wurtzite ZnO (P63mc), interstitial Mg, charge +2, no free-carrier scattering, averaged over directions / r2SCAN + T-matrix and Boltzmann transport (remark: this method missed its lab check on dopants that give free carriers; the defect's scattering is probably a little low; rough, as an atom is too loosely held to be harmonic) / defect concentration n<sub>d</sub> that lowers κ<sub>L</sub> by 10% at 300 K: 1e+19 per cm³ / defect concentration n<sub>d</sub> that lowers κ<sub>L</sub> by 50% at 300 K: 1.3e+20 per cm³
wurtzite AlN, Mg in an interstitial position (Mg<sub>i</sub>), direction-averaged value for charge-neutral defects / PBEsol (partly with r2SCAN force constants) + T-matrix and Boltzmann transport (remark: the same calculation in r2SCAN missed its lab check) / defect concentration n<sub>d</sub> that lowers κ<sub>L</sub> by 10% at 300 K: 2.7e+18 per cm³ / defect concentration n<sub>d</sub> that lowers κ<sub>L</sub> by 50% at 300 K: 3.7e+19 per cm³
bixbyite In<sub>2</sub>O<sub>3</sub>, Y replacing In (YIn), +2 charge state on the C2 indium site, excluding phonon scattering by free carriers / HSE06 (partly with r2SCAN force constants) + T-matrix and Boltzmann transport (remark: the same calculation in r2SCAN missed its lab check on dopants that give free carriers; the defect's scattering is probably a little low) / defect concentration n<sub>d</sub> that lowers κ<sub>L</sub> by 10% at 300 K: 7.2e+19 per cm³
beta-Si<sub>3</sub>N<sub>4</sub>, Bi replacing Si (BiSi), charge state -1, off-site Bi (interstitial–vacancy-like), free-carrier scattering neglected, directionally averaged / HSE06 (partly with r2SCAN force constants) + T-matrix and Boltzmann transport (remark: the same calculation in r2SCAN missed its lab check on dopants that give free carriers; the defect's scattering is probably a little low; this method makes the pure crystal's conductivity far too high; a defect's relative effect may be much too large) / defect concentration n<sub>d</sub> that lowers κ<sub>L</sub> by 10% at 300 K: 1.4e+18 per cm³ / defect concentration n<sub>d</sub> that lowers κ<sub>L</sub> by 50% at 300 K: 2.4e+19 per cm³